According to r2SCAN, orthorhombic Sc2Rh3Al (#65) has a field gradient Vzz (Sc) of -0.33 ×10²¹ V/m², a field gradient's asymmetry (Sc) of 0.90, a quadrupole coupling size (Sc) of 1.78 MHz, a highest NQR line (Sc) of 0.349 MHz, a field gradient Vzz (Al) of 1.02 ×10²¹ V/m² and a field gradient's asymmetry (Al) of 0.62.

At the r²SCAN+rVV10 level, monoclinic C7H6N2 (#4) shows an elastic constant (C44) of 12.5 GPa, an elastic constant (C55) of 5.0 GPa, an elastic constant (C66) of 9.1 GPa, an elastic constant (C15) of 0.4 GPa, an elastic constant (C25) of -2.3 GPa and an elastic constant (C35) of 1.8 GPa.

According to r2SCAN, orthorhombic Mg2Pd3Zn2 (#65) has a formation energy of -0.54 eV/atom.

According to r2SCAN, trigonal CdTiTeO6 (#163) has an energy above hull of 0.0 meV/atom, a cohesive energy of 4.70 eV/atom, a density of 5.75 g/cm³ and a formation energy with spin-orbit coupling of -1.907 eV/atom.

According to r2SCAN, monoclinic Y2Co2GeSiC (#8) has a states at the Fermi level per eV per atom of its element (Y 4d) of 0.56, a states at the Fermi level per eV per atom of its element (Co 3d) of 0.72, a states at the Fermi level per eV per atom of its element (Ge 4s) of 0.015, a states at the Fermi level per eV per atom of its element (Ge 4p) of 0.23, a states at the Fermi level per eV per atom of its element (Si 3p) of 0.23 and a states at the Fermi level per eV per atom of its element (C 2p) of 0.23.

At the r²SCAN+rVV10 level, Cs3KSb2O5 (Cm) shows a mean electron effective mass of 1.00 m_e.

According to r²SCAN+rVV10, orthorhombic Sr3ZnGa (#63) has a reflectance (450 nm) of 58 %, a reflectance (550 nm) of 61 %, a reflectance (633 nm) of 64 % and a reflectance (650 nm) of 64 %.

At the r2SCAN level, TiNbAu6 (C2/m) shows a sizes of spin moments (with spin-orbit coupling, Ti) of 0.54 μB and a sizes of spin moments (with spin-orbit coupling, Nb) of 0.32 μB.

According to r2SCAN, NdPt4Ge12 (Im-3) has a bulk modulus of 119 GPa.

At the r2SCAN level, inverse perovskite Er3InN shows a states at the Fermi level of 0.36 per eV per atom.

At the HSE06 level, Ag2NiSnF8 (P2/m) shows a computed least direct gap of 3.22 eV and a computed band gap with spin-orbit coupling of 3.08 eV.

At the r²SCAN+U+rVV10 level, CuMn3O8 (R-3m) shows a volume of 10.3 Å³/atom.